* Cu2HfSe4Zn in I-4, uniaxial strain ε = -1% along [001]: DFT-PBEsol computed band gap 1.05 eV
* AlGaIn2O6 in R3, biaxial ε∥ = +1.5%, (11-20) plane: HSE06@PBE computed band gap 3.62 eV
* GeSi in Imm2: DFT-HSE06 computed band gap 0.99 eV [experiment: Si0.5Ge0.5 (alloy, amorphous): optical gap = 1.43 eV (film, hydrogenated a-Si,Ge:H, about 50 at.% Ge, magnetron sputtered, Tauc plot)]
* GaInO3 in R-3: HSE06@PBE computed band gap 3.28 eV [experiment: GaInO3 (β-Ga2O3 type, C2/m): band gap = 3.3 eV (approximate)]
* LaRe3Si2 in P6/mmm, biaxial ε∥ = +2%, (0001) plane: rSCAN computed band gap 0.00 eV
* C2SnTi3 in P6_3/mmc, lattice parameters set to Ti3C2Ge values: DFT-PBEsol computed band gap 0.00 eV
* S4SnTi in Imma, (001) biaxial strain, ε∥ = -4.5%, ε⊥ = 0: DFT (LDA) computed band gap 0.00 eV
* OsPAs in Pmn21, at 4 GPa: DFT-PBE computed band gap 0.75 eV